DFT results

ωB97M-V//r²SCAN+rVV10 run on a-SiO2 with a surface OH coverage of 4.1 per nm², reaction [C6H5O3P]H* + MoO2Cl2 → [C6H5O3P]MoO2Cl* + HCl at a full inhibitor layer of phenylphosphonic acid (bound by PhPO3H2 + OH* → PC6H6O3* + H2O; 3.4 per nm²), less one molecule per cell,, 1.45 nm² supercell (remark: not checked against measurements; a chelated product may be lower; one patch of a glass that a learned potential made; the slab has a lower form) finished: reaction energy to the adsorbed products, relative to the separated reactants = -0.62 eV, reaction energy from the separated reactants to the separated products = -0.36 eV
r²SCAN+rVV10 run on GaN(0001), with OH on three in four of the top Ga atoms and H2O on the rest, reaction O-H* + HfCl4 → O-HfCl3* + HCl, 1.05 nm² cell (remark: not checked against measurements; other bonds change too; the polar slab has an unscreened field; the slab has a lower form) finished: reaction energy to the adsorbed products, relative to the separated reactants = -2.06 eV, reaction energy from the separated reactants to the separated products = -1.71 eV, energy of desorption of the volatile product = 0.34 eV
optB88-vdW//r²SCAN+rVV10 run on clean Cu(111), reaction Co(CO)3(NO) → Co(CO)2(NO)* + CO* at a full inhibitor layer of aniline (bound by aniline → C6H6N* + ½ H2; 5.4 per nm²), 1.48 nm² supercell (remark: not checked against measurements; a surface atom is drawn up, over an unknown barrier) finished: reaction energy to the adsorbed products, relative to the separated reactants = 1.71 eV
optB88-vdW//r²SCAN+rVV10 run on native oxide of Co metal (wurtzite CoO(0001) model, 5.7 bridging OH groups per nm²), reaction Ru(tmm)(CO)3 → C7H5O3Ru* + H* (by C-H scission, and then H2O leaves to the gas; Ru(tmm)(CO)3 = tricarbonyl(trimethylenemethane)ruthenium) at a full inhibitor layer of (dimethylamino)trimethylsilane (bound by SiMe3(NMe2) + H* → SiC3H9* + C2H7N; 2.8 per nm²), 1.40 nm² supercell (remark: not checked against measurements; this method nearly closes the oxide's gap) finished: reaction energy to the adsorbed products, relative to the separated reactants = 2.24 eV, reaction energy from the separated reactants to the separated products = 3.43 eV
optB88-vdW//r²SCAN+rVV10 run on a-HfO2 with a surface OH coverage of 6.7 per nm², reaction O-H* + Hf(NMe2)4 → O-Hf(NMe2)3* + HNMe2 (Hf(NMe2)4 = tetrakis(dimethylamido)hafnium) at a full inhibitor layer of butanoic acid (bound by nPrCOOH + OH* → C4H7O2* + H2O; 5.0 per nm²), less one molecule per cell,, 1.19 nm² supercell (remark: not checked against measurements; a surface atom is drawn up, over an unknown barrier; one patch of a glass that a learned potential made) finished: reaction energy to the adsorbed products, relative to the separated reactants = -0.97 eV, reaction energy from the separated reactants to the separated products = -0.49 eV
r²SCAN+rVV10 run on clean Ru(0001), reaction [C6H6O3P]* + Ru(tmm)(CO)3 → [C6H6O3P]Ru(tmm)(CO)2* + CO (Ru(tmm)(CO)3 = tricarbonyl(trimethylenemethane)ruthenium) at a full inhibitor layer of phenylphosphonic acid (bound by PhPO3H2 → PC6H6O3* + ½ H2; 1.9 per nm²), 1.57 nm² supercell (remark: not checked against measurements) finished: reaction energy to the adsorbed products, relative to the separated reactants = 0.60 eV, reaction energy from the separated reactants to the separated products = 0.96 eV
rev-vdW-DF2//r²SCAN+rVV10 run on clean (100) surface of TiN, reaction [C2H2N3]* + Mo(CO)6 → [C2H2N3]Mo(CO)5* + CO at a full inhibitor layer of 1,2,4-triazole (bound by triazole → C2H2N3* + ½ H2; 5.6 per nm²), 1.78 nm² supercell (remark: not checked against measurements) finished: reaction energy to the adsorbed products, relative to the separated reactants = -0.11 eV, reaction energy from the separated reactants to the separated products = 0.11 eV
optB88-vdW//r²SCAN+rVV10 run on bare W(110), reaction MoOF4 → MoF4* + O* at a full inhibitor layer of butanethiol (bound by BuSH → C4H9S* + ½ H2; 6.1 per nm²), less one molecule per cell,, 1.48 nm² cell (remark: not checked against measurements; the reference layer relaxed to a lower form) finished: reaction energy to the adsorbed products, relative to the separated reactants = -3.46 eV
r²SCAN+rVV10 run on a-Si3N4 slab terminated by NH2 (4.3 nm⁻²) and NH (4.3 nm⁻²), reaction N-H* + Y(MeCp)3 → N-Y(MeCp)2* + MeCpH (Y(MeCp)3 = tris(methylcyclopentadienyl)yttrium), 1.16 nm² supercell (remark: not checked against measurements; its edge-sharing tetrahedra may be unusually reactive; one patch of a glass that a learned potential made; the reference surface relaxed to a lower form; the slab has a lower form) finished: reaction energy to the adsorbed products, relative to the separated reactants = -0.77 eV, reaction energy from the separated reactants to the separated products = 0.09 eV, overall energy change from isolated reactants to isolated products (with annealing of the surface) = -0.02 eV, energy of desorption of the volatile product = 0.86 eV
optB88-vdW//r²SCAN+rVV10 run on clean Mo(110), reaction Mo(CO)6 → Mo(CO)5* + CO* at a full inhibitor layer of 3-hexyne (bound by hexyne → C6H9* + ½ H2; 3.3 per nm²), less one molecule per cell,, 1.54 nm² supercell (remark: not checked against measurements; other bonds change too; the inhibitors move aside, over an unknown barrier) finished: reaction energy to the adsorbed products, relative to the separated reactants = -2.86 eV
optB88-vdW//r²SCAN+rVV10 run on hydroxylated hexagonal La2O3(0001) (10.0 OH/nm²), reaction [C4H9S]* + HfCl4 → Cl* + [C4H9S]HfCl3 at a full inhibitor layer of butanethiol (bound by BuSH + OH* → C4H9S* + H2O; 5.8 per nm²), less one molecule per cell,, 1.20 nm² supercell (remark: not checked against measurements; other bonds change too; the slab has a lower form; the surface has many forms, and lower ones may exist) finished: reaction energy from the separated reactants to the separated products = 0.36 eV
HSE06-D3(BJ)//r²SCAN+rVV10 with a ωB97M-V cluster correction run on Cl-terminated Si(100)-(2×1), one Cl per surface dimer atom, reaction Cl* + Hf(NEtMe)4 → NEtMe* + HfCl(NEtMe)3 (Hf(NEtMe)4 = tetrakis(ethylmethylamido)hafnium), 1.18 nm² supercell (remark: not checked against measurements; the gaseous product is hardly bound there) finished: reaction energy to the adsorbed products, relative to the separated reactants = -0.01 eV
rev-vdW-DF2//r²SCAN+rVV10 run on NiSi(010) without adsorbates, in the Pnma convention that takes b as the shortest axis, reaction [C6H5N]H* + Hf(NMe2)4 → [C6H5N]Hf(NMe2)3* + HNMe2 (Hf(NMe2)4 = tetrakis(dimethylamido)hafnium) at a full inhibitor layer of aniline (bound by aniline → C6H6N* + H*; 2.7 per nm²), 1.13 nm² supercell (remark: not checked against measurements; other bonds change too; the slab has a lower form) finished: reaction energy to the adsorbed products, relative to the separated reactants = -0.45 eV, reaction energy from the separated reactants to the separated products = 0.29 eV
rev-vdW-DF2//r²SCAN+rVV10 run on disordered RuO2 layer on Ru(0001), with 3.8 OH per nm² (a model of ruthenium's native oxide), reaction Ru(EtCp)2 → C14H17Ru* + H* (by C-H scission, and then H2O leaves to the gas; Ru(EtCp)2 = bis(ethylcyclopentadienyl)ruthenium) at a full inhibitor layer of pyridine (bound by pyridine → pyridine*; 1.9 per nm²), less one molecule per cell,, 1.57 nm² cell (remark: not checked against measurements; its electronic state is in doubt; one patch of a glass that a learned potential made) finished: reaction energy to the adsorbed products, relative to the separated reactants = -0.53 eV, reaction energy from the separated reactants to the separated products = 0.35 eV
r²SCAN+rVV10 run on O-MoF5*-bearing amorphous MoO3 surface (4.1 OH per nm², representing native MoOx) formed by O-H* + MoF6 → O-MoF5* + HF, reaction MoF5* + H2 → MoHF4* + HF, 1.46 nm² supercell (remark: not checked against measurements; one patch of a glass that a learned potential made; the precursor's own reaction is doubtful) finished: reaction energy from the separated reactants to the separated products = 1.21 eV